Computed values

Task: estimate the ωB97M(2)//PBE0-D3(BJ) result for the gas-phase reaction AsH2(OiPr) → AsH3 + Me2CO (remark: not checked against measurements).
Answer: activation enthalpy at 298 K (one step) 273.5 kJ/mol

Task: estimate the HISS result for Ir in an interstitial position in monoclinic hafnium oxide (net spin 1 μB at charge +2 and 0 μB at charge +1) (remark: this method missed its lab check).
Answer: transition level above valence band (+2/+1) 3.01 eV and transition level below conduction band (+2/+1) 3.56 eV

Q: What does rev-vdW-DF2//r2SCAN+rVV10 give for the reaction H(g) → H(surface) on H-covered TiN(100) at a coverage of 1.4 H atoms/nm², starting from the clean surface (0.71 nm² cell) (remark: not checked against measurements)?
A: The mean reaction energy (from zero up to this coverage) is -2.17 eV.

Task: estimate the ωB97M-V//ωB97X-D3(BJ) result for the gas-phase dissociation AlH2(OiPr)⁺ → AlH2⁺ + OiPr (remark: not checked against measurements).
Answer: dissociation energy at 0 K 2.57 eV

Q: What does r2SCAN meta-GGA give for Na migration by the interstitial mechanism in MgO in Fm-3m (path: the lowest for long-range travel, charge +1) (remark: a rival form or path lies close; not checked against measurements)?
A: The migration volume (positive if pressure raises the barrier) is 2.0 Å³, the slope of the migration barrier with tensile biaxial strain in the (001) plane (minimum over orientations) is -325 meV/%, the slope of the migration barrier with tensile biaxial strain in the (001) plane (maximum over orientations) is 118 meV/%, the slope of the migration barrier with tensile strain under uniaxial stress along [110] (minimum over orientations) is -174 meV/% and the slope of the migration barrier with tensile strain under uniaxial stress along [110] (maximum over orientations) is 56 meV/%.

Q: What does PBE0-D3(BJ) give for the gas-phase reaction La(vinyl)3 → LaH(vinyl)2 + C2H2 (remark: not checked against measurements)?
A: The reaction enthalpy at 298 K is 205.5 kJ/mol and the reaction entropy at 298 K and 1 bar is 123 J/(mol K).

Q: What does LAK ΔSCF on r2SCAN geometries give for an In atom (neighbours O at 2.02, 2.11, 2.11 and 2.19 Å; nearest metal Ga at 3.07 Å; 2.5 Å from the defect) at an O vacancy (charge +2; the missing O was bonded to 3 In; nearest metals In at 2.3 Å, In at 2.5 Å, In at 2.6 Å, In at 2.6 Å and Ga at 3.5 Å) in amorphous In-Ga oxide (In:Ga = 3:1) (remark: not checked against measurements; a learned potential made the glass; without the cell's charged background, about 0.2 eV higher per unit of positive charge)?
A: The core-level In 3d binding-energy shift (relative to its element's mean in the defect-free film) is 0.27 eV.

Task: estimate the HSE06 on r2SCAN+rVV10 geometries result for an La_Hf + V_O complex at the (010)-plane 180° domain wall in Pca2₁ orthorhombic Hf0.5Zr0.5O2 (with the tetragonal pattern kept and the polar layers in register, cations ordered in planes that alternate along c, charge +1, defect at (0, 0, 0) and (-0.25, -0.25, -0.25) of the non-polar parent's cell, 3-fold O site, one defect per 53 Å² of wall) (remark: not checked against measurements; the defect's form is only metastable; uncorrected for its images' field, which can attract the wall; the defect changes its form as the wall passes).
Answer: size of its energy difference between the two domains 0.276 eV

Task: estimate the r2SCAN meta-GGA result for Al substituting for Si at the Σ5 (310)[001] symmetric tilt grain boundary in fluorite NiSi2 (substituting for Si 2.7 Å from the boundary plane, one solute atom per 0.92 nm²) (remark: not checked against measurements).
Answer: segregation energy from a substitutional site in bulk NiSi2 (negative if bound) 0.25 eV

Q: What does HSE06 ΔSCF on r2SCAN+rVV10 geometries give for a surface O atom (bonded to Si, and to Hf of the adsorbate; 0.3 Å below the adsorbate-free surface's top heavy atom) beside the adsorbed product of the step O-Hf(OMe)3* + H2O → O-Hf(OH)(OMe)2* + MeOH (earlier: Hf(OMe)4 monomer binds at O-H and loses OMe as MeOH) on silanol-terminated SiO2 (α-cristobalite, (101) face) with 4.9 single ≡Si–OH sites per nm² (coverage 0.61 per nm²) (remark: its lab check passed, but had no case like this; the product may have lower forms)?
A: The core-level O 1s binding energy (from the vacuum level of the adsorbate-free surface, calibrated to one measured line) is 537.00 eV and the core-level O 1s binding-energy shift (relative to the substrate's own line) is -0.95 eV.

Task: estimate the rev-vdW-DF2 result for the TS geometry for migration of atomic oxygen into the NiSi(111) surface terminated by both Ni and Si (axes b < a < c, the most weakly bound atom of an adsorbed layer of 10.4 O atoms/nm² (8 per cell), with the others left on the surface, between its most stable site on the surface and that up to 2.15 Å deep) (remark: the layer reconstructs the surface, and other reconstructions may be lower; the saddle leads to a state with another adatom moved).
Answer: height of O above the clean surface's top atoms 0.28 Å, distance from O to the nearest Si 1.69 Å, distance from O to the nearest other O of the layer 2.53 Å and Bader charge of O -1.59 e

Q: What does rev-vdW-DF2//r2SCAN+rVV10 give for the etch step SF6(g) → 3 F (each on 1 Ir) + SF3 (near the surface, with no covalent bond to it), where the SF3 is held as a cation (SF6 breaking its S-F bond) on adsorbate-free Ir(111) (1.02 nm² cell) (remark: not checked against measurements)?
A: The adsorption energy before reaction (negative if bound) is -0.19 eV and the reaction energy (from the separated reactants to the product) is -1.52 eV.

Q: What does r2SCAN with semicore states give for an In atom (bonded to 5 O at 2.10 to 2.28 Å) in amorphous ternary oxide containing indium and zinc in a mole ratio of 2 to 1 (defect-free, quenched sample 2) (remark: such values missed their lab check, which had only other elements; a learned potential made the glass)?
A: The quadrupole coupling C_Q of ¹¹⁵In is 332 MHz.

Task: estimate the r2SCAN meta-GGA result for Pd at the Σ3 (111)[1-10] symmetric tilt grain boundary in fcc Cu (substituting for Cu on the boundary plane, one solute atom per 0.66 nm²) (remark: this method missed its lab check).
Answer: segregation energy from a substitutional site in bulk Cu (negative if bound) 0.01 eV

Q: What does LAK on r2SCAN geometries give for an O atom (neighbours Ga at 1.81 Å (which has 4 O), Zn at 1.99 Å (4 O), Zn at 2.01 Å (3 O); 2.86 Å from the defect) at an O vacancy holding one H (charge 0; as H on metal; the missing O was bonded to 1 Ga and 3 Zn; nearest metals Ga at 1.9 Å, Zn at 2.4 Å, Zn at 2.6 Å, Ga at 2.8 Å and Zn at 2.9 Å) in amorphous ternary oxide containing gallium and zinc in a mole ratio of 1 to 1 (remark: not checked against measurements; a learned potential made the glass; this form is never the stable one in HSE06)?
A: The isotropic ¹⁷O hyperfine coupling is -48.0 MHz, the principal ¹⁷O hyperfine value (smallest in size) is -35.5 MHz, the principal ¹⁷O hyperfine value (middle in size) is -35.8 MHz and the principal ¹⁷O hyperfine value (largest in size) is -72.6 MHz.

Q: What does r2SCAN+rVV10 give for SiH3(NEt2) adsorbed on Si(100)-(2×1), with one Cl on each dimer atom (coverage 0.85 per nm², intact)?
A: The deformation energy of the surface is 0.00 eV, the deformation energy of the adsorbate is 0.00 eV, the interaction energy of the deformed adsorbate and surface is -0.38 eV and the nonlocal dispersion term of the adsorption energy is -0.27 eV.

Q: What does PBEsol ΔSCF on HSE06 geometries give for an In atom (bonded to 5 O at 2.09 to 2.20 Å; 0.9 Å into the amorphous InGaZnO4 from the interface) in a stack of amorphous InGaZnO4 capped with amorphous SiO2 (remark: atoms' shifts narrowly missed their lab check; one small model of the interface)?
A: The core-level In 3d binding-energy shift (relative to the mean line inside the amorphous InGaZnO4) is 0.85 eV, the initial-state part of the In 3d shift (relative to the mean line inside the amorphous InGaZnO4) is 0.72 eV and the final-state (screening) part of the In 3d shift (relative to the mean line inside the amorphous InGaZnO4) is 0.13 eV.

Q: What does optB88-vdW//r2SCAN+rVV10 give for the reaction MoCl5 → MoCl4* + Cl* at a full inhibitor layer of acetone (bound by acetone → C3H5O* + ½ H2; 4.6 per nm²) on bare molybdenum(110) (1.54 nm² cell) (remark: not checked against measurements; from a constrained structure, not a true saddle; the adsorbed precursor is ionized, so this holds only at about one per cell; the inhibitors move aside, over an unknown barrier)?
A: The activation barrier (from the adsorbed state) is 0.46 eV.

Q: What does rev-vdW-DF2//r2SCAN+rVV10 give for the etch step HCl(g) → Cl (on 1 Al and 2 Ni) + H (on 1 Al and 1 Ni) (HCl breaking its H-Cl bond) on clean NiAl(110) (0.92 nm² cell) (remark: not checked against measurements)?
A: The activation barrier (from the adsorbed state) is 0.13 eV, the transition-state energy (relative to the separated reactants) is -0.10 eV and the reverse barrier is 1.03 eV.

Q: What does r2SCAN meta-GGA give for a Ga atom (with a share of the trapped electrons; neighbours O at 1.82, 1.85 and 2.00 Å; nearest metal Ga at 2.53 Å; 1.67 Å from the defect) at an O vacancy (charge 0; the missing O was bonded to 1 In, 2 Ga and 1 Zn; nearest metals Ga at 1.6 Å, Ga at 1.7 Å, Zn at 1.8 Å, In at 2.8 Å and Ga at 3.2 Å) in non-crystalline In–Ga–Zn oxide with [In]:[Ga]:[Zn] = 1:3:6 (remark: not checked against measurements; a learned potential made the glass; with the core hole its sign may differ)?
A: The initial-state Ga 1s binding-energy shift (relative to its element's mean in the defect-free film) is 0.35 eV and the initial-state Ga 1s binding-energy shift (relative to the same atom without the defect) is 0.23 eV.

Task: estimate the HSE06 ΔSCF on r2SCAN geometries result for an In atom (with a share of the trapped electrons; neighbours O at 2.06, 2.06 and 2.09 Å; nearest metal In at 3.23 Å; 2.96 Å from the defect) at interstitial H (charge -1; as a hydroxyl; nearest metals In at 2.6 Å, In at 2.6 Å, In at 2.8 Å, In at 2.9 Å and In at 3.0 Å) in In2O3 in the amorphous phase (remark: not checked against measurements; a learned potential made the glass; it may ionize in a larger cell; metals trap two of the electrons, and in HSE06 such forms are almost never as stable as charge +1; includes a lasting rearrangement of the glass; without the cell's charged background, about 0.2 eV higher per unit of positive charge).
Answer: core-level In 3d binding-energy shift (relative to its element's mean in the defect-free film) -0.96 eV

Task: estimate the HSE06 on r2SCAN+rVV10 geometries result for layered hexagonal (held flat) Al0.75Sc0.25N with Zr on 6.25% of the cation sites and compensating vacancies on 2.08% of the cation sites (stress-free, one quasi-random Al32Sc12Zr3N48 cell) (remark: not checked against measurements).
Answer: energy relative to the wurtzite phase 81.7 meV per formula unit

Q: What does PBE0-D3(BJ)/SMD//B3LYP-D4 give for the aqueous cleavage of the Ge-H bond of GeH(GeH3)F-H (a cluster model of germanium) by water (3 further explicit waters, in pure water, associative path) (remark: this method missed its lab check)?
A: The Gibbs energy of the reactant complex relative to the separated reactants (25 °C) is 21.4 kJ/mol, the Gibbs energy of the intermediate relative to the separated reactants (adduct, 25 °C) is 18.7 kJ/mol, the Gibbs energy of the second transition state relative to the separated reactants (Ge-H breaks and 4 H transfers, 25 °C) is 128.3 kJ/mol and the Gibbs energy of the product complex relative to the separated reactants (25 °C) is 4.2 kJ/mol.

Q: What does transition-state theory on r2SCAN+rVV10 give for the reaction BuCCH → C6H9* + H* (by C-H scission; BuCCH = 1-hexyne) on bare ruthenium(0001) (1.01 nm² cell, gas at 10 Pa) (remark: this method missed its lab check on sticking probabilities; assumes that the H is carried off)?
A: The log10 of the net rate per site in s⁻¹, ignoring competing reactions (150 °C) is 4.5, the log10 of the net rate per site in s⁻¹, ignoring competing reactions (250 °C) is 4.4, the log10 of the net rate per site in s⁻¹, ignoring competing reactions (350 °C) is 4.4 and the log10 of the net rate per site in s⁻¹, ignoring competing reactions (450 °C) is 4.3.

Q: What does HSE06 hybrid DFT give for an O atom (bonded to 2 Si at 1.61 to 1.62 Å with an angle of 158°; 3.3 Å from the defect's centre; 0.7 Å into the amorphous SiO2 from the interface) at an N dangling bond (backed by two Si) with O in place of the N (charge 0; 1.9 Å into the amorphous SiO2 from the interface) in a stack of nitrided SiO2/Si(001) (remark: one small model of the interface)?
A: The intrinsic-atomic-orbital (IAO) charge of O (ground state) is -0.90 e.

Task: estimate the ωB97M-V//ωB97X-D3(BJ) result for the gas-phase abstraction Nb(CH3)3Cl2 + H → Nb(CH3)3Cl + HCl.
Answer: Eckart tunneling factor at the highest transition state (100 °C) 5.7, Eckart tunneling factor at the highest transition state (200 °C) 2.8, Eckart tunneling factor at the highest transition state (300 °C) 2 and Eckart tunneling factor at the highest transition state (400 °C) 1.7

Task: estimate the harmonic transition-state theory on optB88-vdW//rev-vdW-DF2 result for the reaction Mo(NH3)Br3* → Mo(NH2)Br3* + H* on Mo/N-terminated β-Mo2N(001) (remark: the same calculation in rev-vdW-DF2 missed its lab check on barriers; the barrier may be far too high, as the path may not begin at the reactant's lowest pose).
Answer: log10 of the forward rate constant in s⁻¹ (200 °C) 5.8, log10 of the forward rate constant in s⁻¹ (300 °C) 6.9, log10 of the forward rate constant in s⁻¹ (400 °C) 7.8 and log10 of the backward rate constant in s⁻¹ (300 °C, per site at unit coverages) -2.1

Q: What does rev-vdW-DF2//r2SCAN+rVV10 give for the removal of one surface atom as AlF3(g) on initially bare α-Al2O3(0001), after adsorbing 5.1 HF per nm² (1.37 nm² cell) (remark: not checked against measurements; a rebuilt layer, which a real surface needn't reach; an upper bound)?
A: The removal energy (at the easiest site found, with any ligands taken from the surface) is 5.15 eV.

Q: What does PBEsol ΔSCF on r2SCAN+rVV10 geometries give for an N atom (bonded to 2 C and Si, and to Al of the surface; one of 2 alike) of intact adsorbed SiH(NMe2)3 on clean AlN(10-10) (coverage 1.08 per nm²) (remark: not checked against measurements; at best metastable, as a reacted form is lower)?
A: The core-level N 1s binding-energy shift (relative to N bonded to 2 C and Si in gaseous SiH(NMe2)3) is 1.58 eV.

Task: estimate the ωB97X-D3(BJ) result for gaseous Ge(GeH3)Cl3 (name: trichloro(germyl)germane).
Answer: Hirshfeld charge on the central Ge atom 0.32 e, Hirshfeld charge on the germyl ligand 0.11 e and Hirshfeld charge on each Cl atom -0.14 e

Task: estimate the B2GP-PLYP-D3(BJ)//ωB97X-D3(BJ) result for the SiHClBr + Cl channel of gas-phase SiHCl2Br dissociation (remark: not checked against measurements).
Answer: bond dissociation energy at 0 K 4.60 eV

Q: What does PBE0-D3(BJ) give for the gas-phase reaction ZnEt2(C2H4) → ZnEt2 + C2H4 (remark: not checked against measurements; a ligand is only loosely held)?
A: The bond dissociation enthalpy at 298 K is 13.2 kJ/mol and the reaction entropy at 298 K and 1 bar is 130 J/(mol K).